Q: What does DFT-r2SCAN give for ordered B-for-Ga substitution (1 per 8 Ga sites) in GaN [P63mc, No. 186] (wurtzite, charge-neutral Ga7BN8 supercell, space group P3m1, uniaxial tension along [0001], other stress components relaxed)?
A: The strain energy (at 8.4% tensile strain) is 81.9 meV/atom, the strain energy (at 8.8% tensile strain) is 87.1 meV/atom and the strain energy (at 10% tensile strain) is 103.8 meV/atom.